{"formula": "Be₅Co", "sg": "F4̄3m", "xc": "TPSS", "formation energy [eV/atom]": -0.2}
{"formula": "SnPb5C2", "sg": "I-4", "xc": "PET-OMat-S (machine-learned potential)", "formation energy [eV/atom]": 0.9}